DFT results

## FeMn₃B₂C₂ (Pm)
r2SCAN results
K0: 175 GPa

## YLa₂Mg (C2/m), neutral Va(La) defect (13-fold site), 32 atoms/cell
LDA results
electronic DOS in a window of about ±0.4 eV centered on the Fermi energy: 1.259 states/eV per atom

## Sn₄AuPt₂, (0001) slab, thickness: approx. 9 Å, indexing: ordered cell
PBEsol results
electron work function: 4.02 eV

## Mg₁₇Ba₂ (R3̄m), Sr(Ba) defect, on 1 of 4 sublattice sites
PBEsol results
electronic DOS in a window of about ±0.4 eV centered on the Fermi energy: 0.514 states/eV per atom

## Cd₃MgSeTe₃ (P3m1), (112̄0) facet, t_film = 11.3 Å
r2SCAN results
calculated Eg^dir: 1.946 eV

## Cd₃SSe₂ (Cc), (010) facet, t_film = 12.7 Å
r2SCAN results
CBM depth below vacuum: 4.38 eV

## Ta₂S₃, (110) slab, about 11 Å thick, with molybdenum in place of the outermost tantalum
v2-sregTM results
magnetic moment: 0.04 μ_B/atom

## CoLaN₃ (P1̄), (100) facet, t_film = 12.1 Å
PBEsol results
calculated Eg^dir: 0.398 eV

## AuZr₃C (Cmcm), neutral Va(Zr) defect (15-fold site), 30-atom supercell, elemental reference states
HSE06 results
remark: doubtful: it includes the strain energy of another functional's geometry
formation energy: 4.71 eV

## AlCoNb (I4mm), W(Nb) defect, on 1 of 9 sublattice sites
HSE03 results
electronic DOS in a window of about ±0.4 eV centered on the Fermi energy: 0.359 states/eV per atom
electron spin polarization in an energy window around EF: -9.17 %
total spin magnetic moment of the cell: 14.9 μB
maximum site-projected spin moment: 1.712 μB

## Mg2HfTiO6 (R3)
SevenNet-0+D3(BJ) (machine-learned potential) results
K0: 168 GPa

## tungsten dioxide (WO₂) (Fm3̄m)
r2SCAN results
lattice constant a: 4.903 Å
theoretical density: 12.16 g cm⁻³
average nearest-neighbor distance: 2.123 Å
shortest interatomic distance d_min: 2.123 Å
experiment: WO2 (monoclinic, P21/c): density 10.8 g/cm³ (298 K)

## In₄Ni₂MgCa (Amm2), (010) facet, t_film = 10.5 Å
HSE06 results
remark: doubtful
electronic DOS in a window of about ±0.2 eV centered on the Fermi energy: 0.390 states/eV per atom

## MgHf2Pt4Zn (R-3m), (10-10) surface, 6.5 Å film
PBEsol results
calculated E_gap: 0.00 eV

## Ag₂Au₈Cr (P1̄)
PBEsol results
remark: not the ground state
longitudinal acoustic velocity (polycrystalline average): 3.501 km/s
vt (polycrystal): 1.452 km/s
ΘD (elastic): 191.2 K

## Lu₂YFr₃S₆ (C2/m)
HISS results
volume: 28.8 Å^3/atom

## chromium nitride (CrN) (I4/m), W(Cr) defect, on 1 of 12 sublattice sites
HSE12 results
remark: doubtful: the cell isn't fully relaxed
electronic DOS in a window of about ±0.4 eV centered on the Fermi energy: 0.217 states/eV per atom

## MoW₂Ta₂S₁₀ (Cm)
rVV10 results
volume: 19.0 Å^3/atom

## NiAl3 (Pnma), (001) surface, 7.2 Å film
PBEsol results
electron work function: 4.15 eV

## Cu₃Ag (P4/nmm)
PBEsol results
remark: without LO-TO splitting
ω_max(Γ): 250 1/cm

## Pb₂ScBa₃O₉ (P3̄m1), neutral Va(Ba) defect (site 2 of 2), 30 atoms/cell
PBEsol results
electronic DOS in a window of about ±0.4 eV centered on the Fermi energy: 0.852 states/eV per atom

## YB₂C₂ (I4/mcm), (101) facet, t_film = 12.7 Å
PBEsol results
calculated E_gap: 0.00 eV
experiment: bulk YB2C2 (phase not stated): band gap 0 eV (a metal, no gap)

## Zn₃ScMg (P2₁/m), neutral Scᵢ defect, 40-atom supercell, elemental reference states
PET-OMAD-S (machine-learned potential) results
formation energy: 1.46 eV

## Zr3O (R-3c), Ga substituting for Zr, 1 in 24
PBEsol results
substitutional energy: 0.65 eV

## MnB2GeO6 (R-3), neutral Mn vacancy, 40-atom cell
r2SCAN results
total spin magnetic moment of the cell: 13 μB
maximum site-projected spin moment: 3.926 μB

## NaLaTl2I6 (R3)
LDA results
remark: doubtful: it includes the strain energy of another functional's geometry
heat of formation: -1.32 eV per atom

## Ga₅In₂As₂Sb₅ (Imm2), neutral As(Sb) defect (next to 4 Ga), 28 atoms/cell
r2SCANh results
calculated HOMO-LUMO energy gap ΔEHL: 0.000 eV

## MgSr₈ (I4/mmm)
PBEsol results
electronic DOS in a window of about ±0.4 eV centered on the Fermi energy: 1.222 states/eV per atom

## Ga₃InP₃Sb (Pm)
WC results
remark: doubtful: the k-points may have missed a band edge, or a crossing of bands
calculated HOMO-LUMO energy gap ΔEHL: 0.062 eV

## ZnMg₂As₂ (P3m1), Cd(Zn) defect, on 1 of 6 sublattice sites
HSE06 results
calculated largest Eg near the Fermi energy: 1.163 eV
calculated HOMO-LUMO energy gap ΔEHL: 1.163 eV

## VMoSe₄ (Pmma), Cl(Se) defect (next to 1 Mo and 2 V), with 6.25% chlorine
GAM results
electronic DOS in a window of about ±0.4 eV centered on the Fermi energy: 0.472 states/eV per atom
electron spin polarization in an energy window around EF: -18.71 %
total spin magnetic moment of the cell: 2.104 μB
maximum site-projected spin moment: 0.806 μB

## K₂RbI₃ (Immm), (100) facet, t_film = 10.0 Å
vdW-DF3-opt1 results
surface energy: 0.26 J m⁻²